Simulation summary

Crystal  Symmetry  System  Method  Remark  Substitution energy [eV]
ordered In0.75Ga0.25P0.25Sb0.75  R3m  Se dopant on a P site, 1-in-4 replacement  r2SCAN+SOC  doubtful: it includes the strain energy of another functional's geometry  -0.26
Sc6Al2CO  Fm-3m  Ga dopant on an Al site, 1-in-8 replacement  DFT (LDA)  doubtful: it includes the strain energy of another functional's geometry  -0.44
Si2CN4  Pc  Pd dopant on a Si site, 1-in-8 replacement  SCAN  doubtful: it includes the strain energy of another functional's geometry  7.67
L12 ZrAl3  Pm-3m  Ta substituting for Zr, 1 in 8  hybrid DFT (HSE06)  doubtful: it includes the strain energy of another functional's geometry  1.43
SrAg2S2  Fddd  La dopant on a Sr site, 1-in-6 replacement  OFR2  doubtful: it includes the strain energy of another functional's geometry  0.29
YInO3  P63cm  As substituting for In, 1 in 6  hybrid DFT (HSE06)  -  2.35
ordered Ag2Te0.5Se2.5  I4/m  Cl dopant on a Se site (next to 5 Ag and 1 Te), 1-in-15 replacement  DFT (r2SCAN)  -  -1.02
AlSb  -  W dopant on an Al site, 1-in-27 replacement  PET-OMat-S (machine-learned potential)  -  3.88
ordered NbWS3.5Te0.5  P3m1  Ta dopant on a W site (site 2 of 2), 1-in-6 replacement  HSE06+D3(BJ)  -  -1.17
V6IrAl  Pm-3  Ru substituting for Ir, 1 in 4  DFT (r2SCAN)  -  0.99
Ti6CN5  P-3m1  B substituting for N (site 3 of 3), 1 in 20  PET-MAD-S 1.6 (machine-learned potential)  -  2.28
ordered Cs0.5Rb0.5CdSb  P4mm  In dopant on a Cd site, 1-in-8 replacement  PET-OMat-S (machine-learned potential)  -  0.07
ScIn2Al3N6  Cm  Ge substituting for Al (site 2 of 3), 1 in 9  SOGGA11  doubtful: it includes the strain energy of another functional's geometry  3.53
Hg3Se2Te  Pmm2  Sb dopant on a Te site, 1-in-4 replacement  PET-OMat-S+D3(BJ) (machine-learned potential)  -  0.91
AgHg2GaTe4  I-42m  Sb substituting for Te, 1 in 16  DFT (r2SCAN)  -  1.02
Rh2Pd  I4/mmm  Cu dopant on a Rh site, 1-in-18 replacement  DFT (LDA)  doubtful: it includes the strain energy of another functional's geometry  0.15
Ni2Ge  P63/mmc  Zr dopant on a Ni site (14-fold site), 1-in-24 replacement  DFT (LDA)  doubtful: it includes the strain energy of another functional's geometry  -0.14
PtSi2  Fm-3m  Zn dopant on a Pt site, 1-in-16 replacement  hybrid DFT (HSE06)  -  4.26
Ba2InTaO6  Fm-3m  Lu substituting for Ba, 1 in 8  hybrid DFT (HSE06)  -  2.55
SnSb2Te4  R-3m  P dopant on a Sb site, 1-in-8 replacement  rVV10  -  0.90
Ni6ZnAl8  R-3  Cd dopant on an Al site (11-fold site), 1-in-16 replacement  MACE-MPA-0 (machine-learned potential)  -  1.43
Sc3Te4  Pbam  S dopant on a Te site (4-fold site), 1-in-16 replacement  DFT (PBEsol)  -  -1.01
Sc5CCl8  C2/m  S dopant on a Cl site (site 2 of 4), 1-in-16 replacement  DFT (PBEsol)  -  0.52
AgNCO  P21/m  Pb dopant on an Ag site, 1-in-8 replacement  rVV10  -  0.22
ZrPtS3Se  P3m1  Cl dopant on a S site (site 3 of 3), 1-in-12 replacement  rev-vdW-DF2  -  -0.26
Ir2Si  Pnma  Zn dopant on a Si site, 1-in-8 replacement  PET-OMAD-S (machine-learned potential)  -  1.53
Ru2NiB2  P4/mbm  Cu dopant on a Ru site, 1-in-16 replacement  AM05  doubtful: it includes the strain energy of another functional's geometry  0.86
SrTiPt2Al  I-4m2  Hg dopant on an Al site, 1-in-5 replacement  OFR2  doubtful: it includes the strain energy of another functional's geometry  1.30
gamma-TiAl  P4/mmm  K substituting for Ti, 1 in 16  DFT (PBEsol)  -  4.31
Ti3Se4  P63/m  W substituting for Ti, 1 in 12  DFT (PBEsol)  -  2.59
ordered Mg0.75Hg0.25S  P-43m  Bi dopant on a Mg site, 1-in-12 replacement  PET-OMAD-S (machine-learned potential)  -  3.26
LiBa2ReN4  P21/m  Tc dopant on a Re site, 1-in-4 replacement  r2SCAN+D3(BJ)  -  0.87